Computed values

Nb at the Ir Σ11 (113) symmetric tilt GB with [1-10] tilt axis (fcc), Ir substitutional site, 1.3 Å off the boundary plane, 1 solute/0.86 nm² by DFT-r2SCAN (remark: this method missed its lab check) -> impurity segregation energy with respect to the substitutional position in bulk Ir (negative = attractive) 0.02 eV